First-principles data

| crystal | system | method | remark | result |
|---|---|---|---|---|
| β-Si3N4(0001) with 6.0 OH and 6.0 NH per nm² | reaction O-H* + MoCl5 → O-MoCl4* + HCl, 1.50 nm² cell | rev-vdW-DF2//r2SCAN+rVV10 | not checked against measurements; the slab has a lower form | reaction energy from the separated reactants to the separated products -0.28 eV |
| reaction SiH2Cl2* → SiH2Cl* + Cl* on Si-terminated ZrSi2(021) (axes c < a < b) | - | r2SCAN+rVV10//rev-vdW-DF2 | not checked against measurements | reaction energy for separately adsorbed reactants and products -1.68 eV |
| La2Si2O7 (amorphous) | reaction Si-O + H2O → Si-OH + H-O of one molecule with one Si-O bond, at one 1.59 Å bond picked as typical, with the attacked Si bonded to 4 O, and the leaving O to 1 Si and 2 La at angles of 95° and 119° to the bond | r2SCAN on r2SCAN+rVV10 geometries | the same calculation in r2SCAN+rVV10 missed its lab check on reaction energies; a learned potential made the glass; other bonds change too; the search is unsure in glasses with a metal; the attacked bond doesn't fully break | ΔE_rxn (vs. free molecule + empty glass, negative = favourable) 0.86 eV |
| the reaction CH3CH(CH2)CH3* → CH3C(CH2)CH3* + H* on Al-terminated Al3Ti(110) | - | RPBE//rev-vdW-DF2 | not checked against measurements | reaction energy for separately adsorbed reactants and products 0.50 eV |
| the reaction Ti(N(CH3)2)2(NH2)Cl2* → Ti(N(CH3)2)2(NH)Cl2* + H* on N/Ti-terminated TiN(100) | - | rev-vdW-DF2 | this method puts whole depositions too far uphill | reaction energy for separately adsorbed reactants and products 0.57 eV |
| amorphous SiO2 with 4.1 OH per 100 Å² of surface | reaction Ru(PhEt)(Et-chd) → Ru(PhEt)* + Et-chd (Ru(PhEt)(Et-chd) = (1-ethyl-1,4-cyclohexadiene)(ethylbenzene)ruthenium) at a full inhibitor layer of bis(dimethylamino)dimethylsilane (bound by SiMe2(NMe2)2 + H* → SiC4H12N* + C2H7N; 2.1 per nm²), 1.45 nm² cell | HSE06-D3(BJ)//r2SCAN+rVV10 | not checked against measurements; a spectator ligand has slipped on or left its metal; one patch of a glass that a learned potential made; other bonds change too; the slab has a lower form | reaction energy from the separated reactants to the separated products 2.32 eV |
| the reaction Mo(C2H5)F* → MoF* + C2H5* on Mo(110) | - | r2SCAN+rVV10//rev-vdW-DF2 | this method puts whole depositions too far uphill | reaction energy for separately adsorbed reactants and products -0.03 eV |
| CH3CH2CH2CH(a) → CH3CH2CH2C(a) + H(a) on RhAl(110)-Al/Rh | - | optB88-vdW//rev-vdW-DF2 | not checked against measurements | reaction energy for separately adsorbed reactants and products -0.06 eV |
| Cu (111), bare | reaction [C5H7O2]* + MoO2Cl2 → Cl* + [C5H7O2]MoO2Cl* at a full inhibitor layer of acetylacetone (enol) (bound by Hacac → C5H7O2* + ½ H2; 2.7 per nm²), 1.48 nm² cell | rev-vdW-DF2//r2SCAN+rVV10 | not checked against measurements | reaction energy from the separated reactants to the adsorbed products -0.84 eV |
| reaction Ir(Me-amd)(CO)2* → Ir(CH3NC(CH3)NCH2)(CO)2* + H* on Ir(111) | Me-amd: N,N'-dimethylacetamidinate | RPBE//rev-vdW-DF2 | this method puts whole depositions too far uphill | reaction energy for separately adsorbed reactants and products 0.40 eV |
| SrTiO3 (amorphous) | reaction Sr-O + H2O → Sr-OH + H-O of one molecule with one Sr-O bond, at one 2.63 Å bond picked for a low transition state, with the attacked Sr bonded to 7 O, and the leaving O to 1 Ti and 3 Sr at angles of 90°, 118° and 145° to the bond | PBE0-D3(BJ) on r2SCAN+rVV10 geometries | the same calculation in r2SCAN+rVV10 missed its lab check on reaction energies; a learned potential made the glass; other bonds change too; the search is unsure in glasses with a metal; the attacked bond doesn't fully break | ΔE_rxn (vs. free molecule + empty glass, negative = favourable) -1.12 eV |
| H-covered Si0.5Ge0.5(001) 2×1 surface, epitaxially strained by −2.0% to match Si | reaction SiH2(g) + H* → SiH3* (insertion in a surface bond) at a surface Si atom, 2.36 nm² cell | RPBE//r2SCAN+rVV10 | not checked against measurements; a structure isn't fully relaxed; one random arrangement of the alloy | overall reaction energy, from the separated reactants to the product -2.47 eV |
| the reaction CH2CCC* → CH2C* + C2* on Co/Si-terminated CoSi(100) | - | r2SCAN+rVV10//rev-vdW-DF2 | not checked against measurements; the slab's lower magnetic state isn't used | reaction energy for separately adsorbed reactants and products 0.55 eV |
| elementary step CHNH* + * → CH* + NH* on Si-terminated TiSi2(111) in the C54 phase | - | r2SCAN+rVV10//rev-vdW-DF2 | not checked against measurements | reaction energy for separately adsorbed reactants and products -0.41 eV |
| W (110), bare | reaction [C6H13S]* + HfCl4 → Cl* + [C6H13S]HfCl3 at a full inhibitor layer of hexanethiol (bound by HexSH → C6H13S* + ½ H2; 6.1 per nm²), 1.48 nm² cell | optB88-vdW//r2SCAN+rVV10 | not checked against measurements | reaction energy from the separated reactants to the separated products 2.79 eV |
| reaction Ir(Cp)* → Ir(cyclo[CCHCHCHCH])* + H* on Al/Ir-terminated IrAl(110) | - | RPBE//rev-vdW-DF2 | this method puts whole depositions too far uphill | reaction energy for separately adsorbed reactants and products 0.43 eV |
| Si(111) with one H bonded to every outermost Si atom | etch step (*Si)GeCl3 + H(g) → *Si• + GeHCl3(g) (H• breaking the last Ge-Si back bond, from the Ge side), 1.15 nm² cell | rev-vdW-DF2//r2SCAN+rVV10 | not checked against measurements; its electronic state is in doubt | reaction energy with products still adsorbed, relative to the separated reactants -0.90 eV; desorption energy of the product molecule 0.34 eV |
| elementary step CH2CH* + O* → CH2C* + OH* on Rh(111) | - | RPBE//rev-vdW-DF2 | not checked against measurements | reaction energy for separately adsorbed reactants and products -0.15 eV |
| adsorbate-free wurtzite ZnO(10-10) | ligand transfer O* + CCl4 → O-CCl3* + Cl*, which hands Cl to a top Zn atom (originally bonded to 3 O), 1.34 nm² cell | RPBE//r2SCAN+rVV10 | not checked against measurements; other bonds change too | reaction energy ΔE_r from the isolated reactants to the product -2.15 eV |
| amorphous SiOCN with 11 at.% H (Si40O40N18C10H14 model) | reaction Si-N + HF → Si-F + H-N of one molecule with one Si-N bond, mean over 3 typical bonds | rev-vdW-DF2 on r2SCAN+rVV10 geometries | the same calculation in r2SCAN+rVV10 missed its lab check on reaction energies; the glass is a bond-switching model; at some sites the attacked bond doesn't fully break | ΔE_rxn (vs. free molecule + empty glass, negative = favourable) 0.47 eV |
| Ru (0001), bare | reaction Ru(dmbd)(CO)3 → C9H9O3Ru* + H* (by C-H scission; Ru(dmbd)(CO)3 = tricarbonyl(2,3-dimethylbutadiene)ruthenium), 1.01 nm² cell | optB88-vdW//r2SCAN+rVV10 | not checked against measurements; other bonds change too | reaction energy from the separated reactants to the adsorbed products, with the surface annealed -3.78 eV |
| the reaction MoOI3* → MoOI2* + I* on Si-terminated tetragonal MoSi2(112) | - | RPBE//rev-vdW-DF2 | this method puts whole depositions too far uphill | reaction energy for separately adsorbed reactants and products -0.67 eV |
| reaction TaBr* → Ta* + Br* on N-terminated ε-TaN(10-11) | - | optB88-vdW//rev-vdW-DF2 | this method puts whole depositions too far uphill | reaction energy for separately adsorbed reactants and products 0.40 eV |
| the reaction SiBrCl* → SiBr* + Cl* on Si-terminated tetragonal WSi2(112) | - | r2SCAN+rVV10//rev-vdW-DF2 | not checked against measurements | reaction energy for separately adsorbed reactants and products -0.32 eV |
| pristine amorphous InGaZnO4 | etch step COF2(g) → COF (on 1 Ga and 1 O) + F (on 2 Zn) (COF2 breaking its C-F bond), 1.16 nm² cell | RPBE//r2SCAN+rVV10 | not checked against measurements; one patch of a glass that a learned potential made | energy of the product state with respect to the non-interacting reactants -0.57 eV |
| AlH(CH3)2Cl(a) → Al(CH3)2Cl(a) + H(a) on NiAl(110)-Al/Ni | - | optB88-vdW//rev-vdW-DF2 | this method puts whole depositions too far uphill | reaction energy for separately adsorbed reactants and products -0.55 eV |
| reaction Al(Me-amd)* → Al* + Me-amd* on Al/Co-terminated CoAl(110) | Me-amd: N,N'-dimethylacetamidinate | RPBE//rev-vdW-DF2 | this method puts whole depositions too far uphill | reaction energy for separately adsorbed reactants and products 1.37 eV |
| reaction Mo(N(CH3)2)4(NH3)* → Mo(HN(CH3)2)(N(CH3)2)3(NH2)* on Mo/N-terminated β-Mo2N(001) | - | optB88-vdW//rev-vdW-DF2 | this method puts whole depositions too far uphill | reaction energy for separately adsorbed reactants and products -1.13 eV |
| LaF3 (0001) surface | ligand transfer F* + Hacac → acac* + HF, which hands acac to a top La atom (originally bonded to 9 F), 1.33 nm² cell | RPBE//r2SCAN+rVV10 | not checked against measurements; other bonds change too | reaction energy with products still adsorbed, relative to the separated reactants 0.54 eV |
| the reaction Nb(CH3O)2* + H* → Nb(CH3O)* + CH3OH* on Si-terminated NbSi2(10-12) | - | RPBE//rev-vdW-DF2 | this method puts whole depositions too far uphill | reaction energy for separately adsorbed reactants and products 0.75 eV |
| SiH2Cl* → SiHCl* + H* on Si-terminated TiSi(210) (b < c < a) | - | optB88-vdW//rev-vdW-DF2 | not checked against measurements | reaction energy for separately adsorbed reactants and products 0.12 eV |
| the reaction CNH2* → CNH* + H* on Ni-terminated δ-Ni2Si(100) (axes b < a < c) | - | r2SCAN+rVV10//rev-vdW-DF2 | not checked against measurements | reaction energy for separately adsorbed reactants and products -0.17 eV |